First-principles data

formula, space group, system, functional, remark, result
B1 strontium telluride, -, V_Te defect, r²SCAN+rVV10 with HSE06 band edges, further charges may be stable, zero-phonon line energy E_ZPL for capture of an electron by the defect with charge +2 1.43 eV; Franck–Condon shift for electron capture at charge +2 0.40 eV; average phonon energy for electron capture in charge state +2 14 meV; lower bound on the Huang–Rhys factor S for electron capture in charge state +2 28.5; classical electron capture barrier ΔEb (initial charge +2) 0.67 eV; peak photon energy emitted if electron capture by the +2 charge state is radiative 1.03 eV
Al₄CdSSb₄, "R3m, No. 160", "V_Sb defect, site 3a at 0 0 0.95, in the growth that favours it most", r²SCAN+rVV10 with HSE06 band edges, further charges may be stable, "defect formation energy ΔHD,q (q = +3, EF = EV) 2.88 eV; defect formation energy ΔHD,q (q = +2, EF = EV) 3.01 eV; defect formation energy ΔHD,q (q = +1, EF = EV) 2.68 eV; defect formation energy ΔHD,q (q = 0, EF = EV) 3.34 eV; defect formation energy ΔHD,q (q = -1, EF = EV) 3.79 eV; defect formation energy ΔHD,q (q = -2, EF = EV) 5.34 eV"